compound, space group, system, theory, remark, result
zb-AlN:Fe with Fe on 8.33% of cation sites, -, "fully relaxed Al44Fe4N48 supercell, one special quasi-random structure", LDA, not checked against measurements, lattice constant a 4.348 Å
elementary step Si2H6* → SiH3SiH2* + H* on Cl-covered Mo(321) with 7.2 preadsorbed Cl atoms per nm², -, slab area 1.11 × 10⁻¹⁴ cm² per cell, RPBE//rev-vdW-DF2, "not checked against measurements; the layer rearranges into a higher form than its reference, and a lower one may exist; an adsorbed state may be short-lived; it may split as it lands; an adsorbate has partly split", reaction energy (each species adsorbed separately) -1.27 eV
monoclinic Ga2O3, -, "K-for-Ga substitution, octahedral Ga position, defect charge -2, N_defect = 1 x 10^20 cm^-3, carrier scattering of phonons omitted", HSE06 (partly with r2SCAN force constants) + T-matrix and Boltzmann transport, the same calculation in r2SCAN missed its lab check on dopants that give free carriers, mean phonon-defect scattering rate from the mass change alone (1.5 THz) 0.076 ns⁻¹; mean phonon-defect scattering rate from the mass change alone (2 THz) 0.27 ns⁻¹; mean phonon-defect scattering rate from the mass change alone (3 THz) 1.3 ns⁻¹; mean phonon-defect scattering rate from the mass change alone (4 THz) 8.4 ns⁻¹; mean phonon-defect scattering rate from the mass change alone (6 THz) 25 ns⁻¹
gaseous Rh(CO)(CNMe), -, name: carbonyl(methyl isocyanide)rhodium, G0W0@ωB97X-D3(BJ)//ωB97X-D3(BJ), not checked against measurements, "binding energy of occupied level 13 (counted from the highest, with levels of like energy grouped) 18.3 eV; binding energy of occupied level 14 (counted from the highest, with levels of like energy grouped) 19.1 eV; binding energy of occupied level 15 (counted from the highest, with levels of like energy grouped) 25.5 eV; binding energy of occupied level 16 (counted from the highest, with levels of like energy grouped) 30.4 eV; binding energy of occupied level 17 (counted from the highest, with levels of like energy grouped) 34.3 eV"
AlH3(N(CH3)3) adsorbed on Al-terminated Al3Ta(110) precovered with 17.2 Al per nm², -, slab area 1.4 × 10⁻¹⁴ cm² per cell, rev-vdW-DF2, -, net Bader charge on the adsorbate -0.91 e; work function change on adsorption -1.28 eV; highest harmonic wavenumber of the adsorbate 3048 cm-1
"layered hexagonal AlN alloyed with Sr and Ge (8.33% and 8.33% of the cation sublattice, respectively), flat layers imposed", -, "fully relaxed Al40Sr4Ge4N48 supercell, one special quasi-random structure", r2SCAN+rVV10, not checked against measurements, energy relative to the wurtzite phase 322.3 meV per formula unit
"hydroxylated α-cristobalite SiO2(101) (single silanols, 4.9 OH/nm²)", -, "band of the Si-O stretch of OH bonded to Hf and Si (mixed with the motion of the slab's own bonds; bend of OH bonded to Si; 2 modes per cell) at the reacting site after the step O-HfCl3* + N2H4 → O-HfCl2(NHNH2)* + HCl (earlier: HfCl4 binds at O-H and loses Cl as HCl), computational cell 1.6 nm² in area", PBEsol, "such values missed their lab check in r2SCAN+rVV10; another conformer than in r2SCAN+rVV10; the product may have lower forms; less sure, as it couples to atoms that were held", harmonic wavenumber (intensity-weighted mean) 804 cm-1
h-BN, P63/mmc, "Be on B's site next to Si on B's site, at the measured lattice, charge +1, spin 1/2, about C1 symmetry, nucleus: B with 3 N at 1.43 to 1.45 Å, 1.45 Å from the atom with the most spin", HSE06, -, quadrupole coupling eQVzz/h of ¹¹B 3.67 MHz; field-gradient asymmetry η 0.16; net spin on the atom (in its Voronoi cell) -0.018 electrons; net s spin on the atom (in its PAW sphere) -0.005 electrons; net p spin on the atom (in its PAW sphere) -0.022 electrons
"Si2Cl6/Pt(111), clean surface", -, "molecular adsorbate, areal density 0.94 nm⁻²", vdW-DF2, "the same calculation in r2SCAN+rVV10 missed its lab check; at best metastable, as a reacted form is lower in r2SCAN+rVV10", adsorption energy (negative if bound) -0.58 eV
bare InAs(110) surface with no adsorbates, -, "gain peak (mostly the antisymmetric C-H stretch of CH3 bonded to Si) in the infrared difference spectrum (after less before, reacting groups only, field normal to the surface, 20 cm-1 line width) of the step SiMe3(NMe2) → SiMe3* + NMe2*, computational cell 1.6 nm² in area", r2SCAN+rVV10, not checked against measurements; the product may have lower forms, "infrared intensity gained (per cell, as that of one line of the same height) 10 km/mol"
4H-SiC, P63mc, "Cl–P complex (Cl_{C}–P_{C}), 4H polytype, charge -1, spin 1/2, on the hexagonal site of C and the quasi-cubic site of C, about C1 symmetry, nucleus: P with 4 Si at 2.10 to 2.15 Å, part of the defect, 4.85 Å from the atom with the most spin", DD-PBE0 on HSE06 geometries, probably depends on the cell's size, net spin on the atom (in its Voronoi cell) 0.000 electrons
m-ZrO2, -, "Hf–Nb complex (Hf_{Zr}–Nb_{Zr}), charge -1, spin 1, about C1 symmetry, nucleus: O with 2 Zr at 2.01 to 2.09 Å and 1 Nb at 2.14 Å, 2.14 Å from the atom with the most spin", DD-PBE0 on HSE06 geometries, -, isotropic ¹⁷O hyperfine coupling a 3.15 MHz; axial ¹⁷O hyperfine coupling b (A∥ = a + 2b) -1.33 MHz; quadrupole coupling eQVzz/h of ¹⁷O -1.39 MHz; net spin on the atom (in its Voronoi cell) 0.070 electrons
"Al-substituted Ruddlesden-Popper Sr5Ti4O13 containing 1 O vacancy (2 Al for Ti, 2 formula units)", -, "lowest-energy configuration found, zero stress, space group C2", r2SCAN+rVV10, not checked against measurements, mean bond length of Sr 2.691 Å; shortest bond of Sr 2.397 Å; effective coordination number of Sr 10.1; largest displacement of Sr from its ideal site 0.08 Å; mean bond length of Ti 1.951 Å; shortest bond of Ti 1.897 Å
aqueous Ge–Si oxidation reaction between H2O2 and the GeH2F–SiH3 molecular cluster model of SiGe, -, "3 additional explicit water molecules, 1 M etchant, stepwise oxidation", DLPNO-CCSD(T)/CBS//B3LYP-D4 plus ωB97M-V/SMD solvation, "this method missed its lab check; in ωB97M-V/SMD it lies below a neighboring minimum, so is no barrier from that side", "Gibbs energy of the first transition state relative to the separated reactants (Si-O forms and H transfer, 25 °C) 75.2 kJ/mol"
2H-MoS2, P63/mmc, "N–Re complex (N_{S}–Re_{Mo}), 2H polytype, at the measured lattice, charge 0, Cs symmetry, local vibrational mode: the 3rd highest of 4", HSE06, -, harmonic wavenumber 550 cm-1
gaseous TaCl4(OiPr), -, name: tetrachloro(isopropoxo)tantalum, binary-encounter-Bethe (BEB) theory on G0W0 levels//ωB97X-D3(BJ), not checked against measurements, "electron-impact ionization rate coefficient (Maxwellian electrons, kT = 2 eV) 4.7e-16 m³/s; electron-impact ionization rate coefficient (Maxwellian electrons, kT = 3 eV) 4.7e-15 m³/s; electron-impact ionization rate coefficient (Maxwellian electrons, kT = 5 eV) 3.5e-14 m³/s; electron-impact ionization rate coefficient (Maxwellian electrons, kT = 10 eV) 1.9e-13 m³/s"